Simulation summary

Compound; Symmetry; Case; Method; Rigid separation energy (at a rigid opening of 0.15 Å) [J/m²]; Rigid separation energy (at a rigid opening of 0.3 Å) [J/m²]; Rigid separation energy (at a rigid opening of 0.45 Å) [J/m²]; Rigid separation energy (at a rigid opening of 0.6 Å) [J/m²]; Rigid separation energy (at a rigid opening of 0.67 Å) [J/m²]; Rigid separation energy (at a rigid opening of 0.8 Å) [J/m²]
intermetallic ZrAl3; No. 139; cleavage on the (100) plane, D0₂₃ structure, cleaved between planes 2.00 Å apart, mixed Zr/Al termination on both surfaces; r2SCAN; 0.092; 0.327; 0.653; 1.025; 1.205; 1.537